r²SCAN+rVV10 gives silver metaborate (P2_1/c) a ρ_calc of 5.58 g cm⁻³, an E_hull (compound itself excluded from the hull) of 53 meV/atom and an E_coh of 5.45 eV per atom.

r²SCAN+U gives vanadium ferrite (R3m) a ρ_calc of 4.97 g cm⁻³ and an E_hull (compound itself excluded from the hull) of 49 meV/atom.

r2SCAN gives MgPt (P213) a ρ_calc of 11.36 g cm⁻³, an E_hull (compound itself excluded from the hull) of 162 meV/atom, an E_coh of 4.45 eV per atom and a Fermi-level density of states of 0.38 per eV per atom.

r2SCAN gives CeMn2Si2 (I4/mmm) a ρ_calc of 5.71 g cm⁻³, an E_hull (compound itself excluded from the hull) of -76 meV/atom, an E_coh of 4.56 eV per atom and a Fermi-level density of states of 0.81 per eV per atom.

r2SCAN predicts that RbNa2AuO2 (Pnnm) has a ρ_calc of 5.31 g cm⁻³, an E_hull (compound itself excluded from the hull) of -19 meV/atom and an E_coh of 3.19 eV per atom.

r²SCAN+rVV10 gives (C2H8N)2(Br2)Br2 (P-1) a ρ_calc of 2.27 g cm⁻³, an E_hull (compound itself excluded from the hull) of 93 meV/atom and an E_coh of 3.52 eV per atom.

r2SCAN predicts that Hg3Te2Br2 (I2_13) has a ρ_calc of 7.33 g cm⁻³, an E_hull (compound itself excluded from the hull) of -49 meV/atom and an E_coh of 1.66 eV per atom. As measured, Hg3Te2Br2 (I213) has a density of 7.59 g/cm³ (cubic, calculated from X-ray cell).

r²SCAN+rVV10 predicts that TlPbBr3 (R-3) has a ρ_calc of 5.74 g cm⁻³ and an E_coh of 2.95 eV per atom.

r2SCAN predicts that tetragonal yttrium oxychloride has a ρ_calc of 4.59 g cm⁻³, an E_hull (compound itself excluded from the hull) of 17 meV/atom and an E_coh of 6.18 eV per atom.

r2SCAN predicts that NaEuZn3O5 (R3m) has a ρ_calc of 5.82 g cm⁻³ and an E_coh of 4.15 eV per atom.

r²SCAN+rVV10 predicts that Na2Al2O(BO3)2 (P312) has a ρ_calc of 2.56 g cm⁻³, an E_hull (compound itself excluded from the hull) of 24 meV/atom and an E_coh of 6.05 eV per atom. As measured, Na2Al2O(BO3)2 (trigonal, P-31c) has a density of 2.532 g/cm³ (powder, calculated from X-ray cell, X-ray Rietveld refinement).

r2SCAN gives W5B4 (P-4m2) a ρ_calc of 16.19 g cm⁻³, an E_hull (compound itself excluded from the hull) of 16 meV/atom, an E_coh of 7.50 eV per atom and a Fermi-level density of states of 0.33 per eV per atom.